{"compound": "Fe-1212 (FeCu2YSr2O7)", "space_group": "No. 46", "method": "r2SCAN+U", "first-neighbor distance r(Fe–O) [Å]": 1.87, "first-neighbor distance r(Cu–O) [Å]": 1.92, "first-neighbor distance r(Y–O) [Å]": 2.36, "first-neighbor distance r(Sr–O) [Å]": 2.47}
{"compound": "TaKSiO5", "space_group": "No. 15", "method": "DFT-r2SCAN", "ΔE_hull [meV atom⁻¹]": 57, "cohesive energy [eV/atom]": 6.39, "density ρ [g/cm³]": 5.23, "formation enthalpy with spin-orbit coupling [eV/atom]": -2.932}
{"compound": "PdMo4Zr9", "space_group": "No. 194", "method": "DFT-r2SCAN", "reflectance at a wavelength of 450 nm [%]": 56, "reflectance at a wavelength of 550 nm [%]": 59, "reflectance at a wavelength of 633 nm [%]": 62, "reflectance at a wavelength of 650 nm [%]": 62}
{"compound": "AgAu2Te4", "space_group": "I41/a", "method": "r2SCAN+rVV10", "CIE L*": 78, "a* (CIELAB colour)": -4, "CIELAB b*": 7, "C* value in CIELAB color space": 8}
{"compound": "Pd3Sr2Ge", "space_group": "No. 166", "method": "DFT-r2SCAN", "K_0 [GPa]": 84}
{"compound": "CuIrRhZr", "space_group": "No. 47", "method": "DFT-r2SCAN", "average Bader volume per Zr atom [Å³]": 11.7, "average Bader volume per Rh atom [Å³]": 16.8, "average Bader volume per Ir atom [Å³]": 19.3, "average Bader volume per Cu atom [Å³]": 11.9}
{"compound": "AgAuIn", "space_group": "I4mm", "method": "DFT-r2SCAN", "spectral extent of optical hyperbolicity [eV]": 0.00, "⟨ε_2^inter⟩ (800–2500 nm)": 33}
{"compound": "Ba2PtIn", "space_group": "Amm2", "method": "DFT-r2SCAN", "indium electric field gradient (V_zz) [×10²¹ V/m²]": -1.82, "In quadrupolar asymmetry parameter η_Q": 0.11, "In quadrupolar coupling constant C_Q (absolute value) [MHz]": 33.9, "highest-frequency In NQR line [MHz]": 5.65}
{"compound": "Sn3ZrF10", "space_group": "No. 63", "method": "DFT-r2SCAN", "calculated direct gap E_g,dir with spin-orbit coupling included [eV]": 4.30}
{"compound": "Sn2Cu3Sr", "space_group": "No. 12", "method": "DFT-r2SCAN", "electronic DOS at the Fermi energy [per eV per atom]": 0.36}
{"compound": "BiNi2Y5", "space_group": "No. 140", "method": "DFT-r2SCAN", "first-neighbor distance r(Y–Ni) [Å]": 2.86, "first-neighbor distance r(Y–Bi) [Å]": 3.31}
{"compound": "ordered V3Ga0.5Al0.5", "space_group": "No. 38", "method": "DFT-r2SCAN", "electronic DOS at the Fermi energy [per eV per atom]": 0.48}
{"compound": "Zn15Cu2Ca2", "space_group": "No. 166", "method": "DFT-r2SCAN", "ε_2^inter(0.5 eV)": 141, "ε_2^inter(0.75 eV)": 73, "ε_2^inter(1 eV)": 51, "ε_2^inter(1.25 eV)": 32, "ε_2^inter(1.5 eV)": 26, "ε_2^inter(2 eV)": 18}
{"compound": "Pb2NaIO6", "space_group": "No. 14", "method": "DFT-r2SCAN", "volume per atom [Å3/atom]": 14}
{"compound": "Al4ZnPd5", "space_group": "No. 123", "method": "DFT-r2SCAN", "reflectance trough wavelength [nm]": 450, "reflectance at the dip [%]": 20}
{"compound": "CoN4H10S2O8", "space_group": "No. 2", "method": "r2SCAN+U+rVV10", "Néel temperature [K]": 1.9, "molecular-field ordering temperature [K]": 7.1, "θ_CW [K]": -7.3, "width of the magnon spectrum [meV]": 1.2, "spin-wave velocity along the fastest direction [km s⁻¹]": 0.97, "slowest magnon speed [km s⁻¹]": 0.06, "experiment": "Néel temperature = 1.6 K"}